Computed values

Task: estimate the r²SCAN result for an interstitial hydrogen atom (H_i) in TiSi2 (Fddd) (lowest-energy site, H coordinated by 2 Si and 2 Ti) (remark: rough, from a coarse k-mesh).
Answer: relaxation volume ΔV_rel 2.0 Å^3

Task: estimate the PBEsol result for Au on Cu's site in θ-CuAl2 (I4/mcm) (remark: not checked against measurements).
Answer: relaxation volume ΔV_rel 8.8 Å^3, biaxial strain coefficient of the formation energy, (001) plane, tensile strain positive -56 meV/% and slope of defect formation energy vs. axial tensile strain, uniaxial stress in the [100] direction -18 meV/%

Task: estimate the r²SCAN result for an interstitial zirconium atom (Zr_i) in CoSi2 (Fm-3m).
Answer: relaxation volume V_rel calculated with a supercell of 192 lattice sites 22.8 Å^3, separation between the defect atom and its nearest Si neighbour 2.54 Å and Bader charge of the Zr defect atom 1.33 e

Task: estimate the RPBE result for germanium at a substitutional site (Ge_Ta) in bcc Ta (remark: the same calculation in PBEsol missed its lab check).
Answer: relaxation volume ΔV_rel -2.8 Å^3, biaxial strain coefficient of the formation energy, (110) plane, tensile strain positive 32 meV/% and slope of defect formation energy vs. axial tensile strain, uniaxial stress in the [100] direction 8 meV/%

Task: estimate the HSE06 result for Li on Zn's site next to a vacancy of Zn in wurtzite ZnO (P63mc) (in the lowest form on its migration path) (remark: the pair may not be bound; a rival form or path lies close; not checked against measurements).
Answer: V_rel (q = -3, EF = VBM) 1.0 Å^3 and defect relaxation volume in charge state -3 at EF = E_CBM -6.8 Å^3

Q: What does HSE06 give for interstitial Mg in 3C-SiC (F-43m) (in the lowest form on its migration path) (remark: not checked against measurements)?
A: The V_rel (q = +2, EF = VBM) is 13.0 Å^3 and the defect relaxation volume in charge state +2 at EF = E_CBM is 12.1 Å^3.

Q: What does PBEsol give for an interstitial fluorine atom (F_i) in θ-Al2O3 (C2/m) (in the energetically most favorable arrangement on its migration route) (remark: not checked against measurements)?
A: The V_rel (q = -1, EF = VBM) is 9.8 Å^3 and the defect relaxation volume in charge state -1 at EF = E_CBM is 2.6 Å^3.

Task: estimate the DD-r2SCAN result for platinum substituting for zirconium (Pt_Zr) in monoclinic ZrO2 (global-minimum configuration found for each charge state) (remark: not checked against measurements).
Answer: V_rel (q = +1, EF = VBM) 1.0 Å^3 and defect relaxation volume in charge state +1 at EF = E_CBM 1.3 Å^3

Q: What does HSE06 give for the boron–silicon complex (B_Si–Si_i) in diamond cubic Si (global-minimum configuration found for each charge state)?
A: The V_rel (q = +1, EF = VBM) is -3.2 Å^3, the defect relaxation volume in charge state +1 at EF = E_CBM is -6.1 Å^3, the rate of change of the formation energy with equibiaxial tensile strain in (001), charge +1, Fermi level at the top of the valence band is 25 meV/%, the dE_f/dε for uniaxial stress ∥ [110] (ε > 0 in tension, q = +1, EF = E_VBM, min. over orientations) is 2 meV/% and the upper limit over orientations of the formation energy vs. tensile strain slope, uniaxial stress along [110], charge +1, Fermi energy at the valence band edge is 21 meV/%.

Q: What does PBEsol give for chromium substituting for nickel (Cr_Ni) in MnP-type NiSi (Pnma) (remark: not checked against measurements)?
A: The relaxation volume ΔV_rel is 3.0 Å^3, the local magnetic moment on the solute atom is 0.2 μ_B, the ΔM_tot (defective minus pristine cell) is 0.2 μ_B, the biaxial strain coefficient of the formation energy, (001) plane, tensile strain positive is 28 meV/% and the slope of defect formation energy vs. axial tensile strain, uniaxial stress in the [100] direction is -38 meV/%.

Q: What does RPBE give for cobalt at a substitutional site (Co_Cu) in fcc Cu (remark: the same calculation in PBEsol missed its lab check)?
A: The relaxation volume ΔV_rel is -0.9 Å^3, the biaxial strain coefficient of the formation energy, (111) plane, tensile strain positive is 9 meV/% and the slope of defect formation energy vs. axial tensile strain, uniaxial stress in the [100] direction is 1 meV/%.

Q: What does DD-r2SCAN give for tin substituting for gallium (Sn_Ga) in zinc-blende GaAs (F-43m) (global-minimum configuration found for each charge state)?
A: The V_rel (q = +1, EF = VBM) is 12.2 Å^3, the defect relaxation volume in charge state +1 at EF = E_CBM is 30.5 Å^3, the rate of change of the formation energy with equibiaxial tensile strain in (001), charge +1, Fermi level at the top of the valence band is -66 meV/% and the slope of defect formation energy vs. tensile strain, uniaxial stress along [110], charge +1, Fermi level at the valence band edge is -32 meV/%.